At the DFT-PBEsol level, the (100) face of bismuth indate in Pnma, #62 (12.2 Å slab) shows a CBM depth below vacuum of 4.14 eV.
According to HSE06@PBE, a sheet of Mg4I5Br3 has a calculated band gap of 4.72 eV.
At the DFT-r2SCAN level, the (100) surface of Co2ZrSi2 in I4/mmm (5.6 Å film) shows an E$_{vac}$ − E$_F$ of 4.49 eV.
At the DFT-PBE level, P at the Se position (site 2 of 2) in Cd$_5$Se$_2$Te$_3$ in R3m, #160 (25% P substitution) shows a unit cell dimension a of 4.519 angstrom, a unit-cell parameter c of 56.27 angstrom, a doped-site bond distance d$_{avg}$, averaged over the 4 nearest neighbours of 2.636 angstrom and a change in average atomic volume of -1.268 %.
At the DFT-PBE level, the (100) face of Sc$_3$Pb in I4/mmm, #139 (4.3 Å slab) shows a N(E) within ~0.2 eV of E$_F$ of 2.059 states/eV per atom.
At the EAM (force field) level, ZrW$_6$ in Fmmm, #69 shows a V/N of 16.5 Å^3/atom.
At the DFT (LDA) level, Hf8S11ClSe4 in P3m1 (remark: doubtful) shows a largest atomic spin magnetic moment of 0.000 μB.
According to rev-vdW-DF2, Hf$_2$SSe$_3$ in Pm, #6 has a m$_h$* (harmonic average over directions) of 0.261 m₀.
At the DFT-PBE level, the (110) face of B2 ScAg (12.2 Å slab) shows a N(E) within ~0.2 eV of E$_F$ of 1.016 states/eV per atom.
At the DFT-PBEsol level, the (11-20) face of CoFe in R-3m, #166 (3.7 Å slab) shows an E$_{surf}$ of 2.75 J/m².
At the PET-OMAD-S+D3(BJ) (machine-learned potential) level, Hf$_2$ZrS$_6$ in C2/m, #12 shows a V/N of 20.3 Å^3/atom.
According to WC, a neutral Mg-on-Pt antisite in LiMg$_2$Pt in R-3m, #166 (biaxially strained by +2% in the (111) plane, supercell of 32 atoms, pure-element chemical potentials) has a defect formation enthalpy ΔH$_f$ of 2.57 eV.